{"formula": "calcium beryllium zirconium nitride CaBeZr2N4", "sg": "Cmcm, orthorhombic", "xc": "DFT-r2SCAN", "calculated lowest direct bandgap [eV]": 1.06}
{"formula": "barium vanadium oxide Ba2VO4", "sg": "P21/c, monoclinic", "xc": "DFT-HSE06", "calculated lowest direct bandgap [eV]": 2.72}
{"formula": "Ba2SrUO6", "sg": "Fm-3m", "xc": "DFT-HSE06", "calculated lowest direct bandgap [eV]": 4.23, "calculated E_gap with SO coupling [eV]": 3.87, "calculated spin-orbit-corrected direct band-gap energy [eV]": 3.89}
{"formula": "bismuth manganese oxide BiMnO4", "sg": "P2/c, monoclinic", "xc": "r²SCAN+U", "calculated lowest direct bandgap [eV]": 0.66, "calculated E_gap with SO coupling [eV]": 0.59}
{"formula": "sarcopside-type magnesium orthophosphate", "xc": "DFT-HSE06", "calculated lowest direct bandgap [eV]": 7.30, "calculated E_gap with SO coupling [eV]": 7.30}
{"formula": "nickel ruthenium fluoride NiRuF5", "sg": "C2/c, monoclinic", "xc": "DFT-HSE06", "calculated lowest direct bandgap [eV]": 2.57}
{"formula": "CsSi3O6(OH)", "sg": "P212121, orthorhombic", "xc": "DFT-HSE06", "calculated lowest direct bandgap [eV]": 6.67, "calculated E_gap with SO coupling [eV]": 6.64}
{"formula": "CoFeF5", "sg": "Immm", "xc": "r²SCAN+U", "calculated lowest direct bandgap [eV]": 2.67}
{"formula": "Fr2HBr", "sg": "R-3m, rhombohedral", "xc": "r²SCAN+rVV10", "calculated lowest direct bandgap [eV]": 3.19, "calculated E_gap with SO coupling [eV]": 2.96, "calculated spin-orbit-corrected direct band-gap energy [eV]": 3.17}
{"formula": "NaWSbO6", "sg": "Imma, orthorhombic", "xc": "DFT-HSE06", "calculated lowest direct bandgap [eV]": 4.45, "calculated E_gap with SO coupling [eV]": 4.26, "calculated spin-orbit-corrected direct band-gap energy [eV]": 4.34}
{"formula": "Cs4Rb2Zn2O5", "sg": "Cm", "xc": "DFT-r2SCAN", "calculated lowest direct bandgap [eV]": 2.29}
{"formula": "FrK2Cu3As2", "sg": "R-3m", "xc": "r²SCAN+rVV10", "calculated lowest direct bandgap [eV]": 1.23, "calculated E_gap with SO coupling [eV]": 1.19, "calculated spin-orbit-corrected direct band-gap energy [eV]": 1.19}
{"formula": "barium digermanate", "sg": "Cmce, orthorhombic", "xc": "GW (G0W0 from r²SCAN)", "calculated lowest direct bandgap [eV]": 4.64, "quasiparticle residue at the top of the valence band": 0.78, "Z_CBM": 0.84, "calculated E_gap with SO coupling [eV]": 4.64, "calculated spin-orbit-corrected direct band-gap energy [eV]": 4.64}
{"formula": "potassium copper indium chloride KCuInCl6", "sg": "C2, monoclinic", "xc": "r²SCAN+rVV10", "calculated lowest direct bandgap [eV]": 1.10}
{"formula": "Ba6P3N", "sg": "R-3", "xc": "DFT-HSE06", "calculated lowest direct bandgap [eV]": 1.45, "calculated E_gap with SO coupling [eV]": 1.35}
{"formula": "sodium magnesium uranium sulfide Na2MgUS4", "sg": "P2/m, monoclinic", "xc": "DFT-HSE06", "calculated lowest direct bandgap [eV]": 2.37}
{"formula": "Yb2MgS4", "sg": "Fd-3m", "experiment": "band gap = 2.5 eV (cubic)", "xc": "DFT-HSE06", "calculated lowest direct bandgap [eV]": 2.29}
{"formula": "MgZnSeS", "sg": "R3m, rhombohedral", "xc": "DFT-HSE06", "calculated lowest direct bandgap [eV]": 3.03, "calculated E_gap with SO coupling [eV]": 2.90, "calculated spin-orbit-corrected direct band-gap energy [eV]": 2.90}
{"formula": "nickel cobalt vanadium oxide NiCoV4O12", "sg": "P1, triclinic", "xc": "DFT-HSE06", "calculated lowest direct bandgap [eV]": 3.26}
{"formula": "rubidium thallium silver chloride RbTlAgCl3", "sg": "P21/m, monoclinic", "xc": "DFT-HSE06", "calculated lowest direct bandgap [eV]": 3.56, "calculated E_gap with SO coupling [eV]": 3.44, "calculated spin-orbit-corrected direct band-gap energy [eV]": 3.49}
{"formula": "Pr3UO6Cl3", "sg": "P63/m, hexagonal", "xc": "DFT-HSE06", "remark": "4f levels left out", "calculated lowest direct bandgap [eV]": 3.02, "calculated E_gap with SO coupling [eV]": 2.75, "calculated spin-orbit-corrected direct band-gap energy [eV]": 2.75}
{"formula": "Ba2FeTeO6", "sg": "C2/m, monoclinic", "xc": "DFT-HSE06", "calculated lowest direct bandgap [eV]": 2.53, "calculated E_gap with SO coupling [eV]": 2.46}
{"formula": "iron(III) hydrogen diphosphate", "sg": "P21/c, monoclinic", "xc": "DFT-HSE06", "calculated lowest direct bandgap [eV]": 4.07}
{"formula": "silver aluminum chromium sulfide Ag2AlCr2S6", "sg": "C2/m, monoclinic", "xc": "DFT-HSE06", "calculated lowest direct bandgap [eV]": 0.68}